Simulation summary

Formula & Case & Method & Remark & Energy change on dissociation at 0 K [eV] \\
\hline
gas-phase dissociation MgCp(tBu)⁻ → MgCp + tBu⁻ & - & ωB97M-V//ωB97X-D3(BJ) & not checked against measurements; the ion is at best metastable & 2.27 \\
gas-phase dissociation SbCl2(NEt2)⁻ → SbCl2 + NEt2⁻ & - & ωB97M-V//ωB97X-D3(BJ) & not checked against measurements & 3.19 \\
gas-phase dissociation MnCp(C2H4)(CO)2⁻ (in loosely held pieces) → Mn(C2H4)(CO)2⁻ + Cp & - & ωB97M-V//ωB97X-D3(BJ) & not checked against measurements; the double hybrid and the other functionals disagree; spin-contaminated & 2.78 \\
gas-phase dissociation PdF(acac)⁻ → Pd(acac)⁻ + F & acac: acetylacetonato & ωB97M-V//ωB97X-D3(BJ) & not checked against measurements & 4.91 \\
gas-phase dissociation PdMe2(PMe3)⁺ (rearranged) → PdMe2 + PMe3⁺ & - & ωB97M-V//ωB97X-D3(BJ) & not checked against measurements & 3.65 \\
gas-phase dissociation SeMePh⁻ (in loosely held pieces) → SeMe + Ph⁻ & - & ωB97M-V//ωB97X-D3(BJ) & not checked against measurements; the ion is at best metastable & 1.77 \\
the gas-phase dissociation HfCl2(NMe2)⁺ → HfCl2 + NMe2⁺ (rearranged) & - & ωB97M-V//ωB97X-D3(BJ) & not checked against measurements & 2.89 \\
gas-phase dissociation Mn(CF3)(CO)5⁻ (in loosely held pieces) → Mn(CO)5 + CF3⁻ & - & ωB97M-V//ωB97X-D3(BJ) & not checked against measurements & 1.84 \\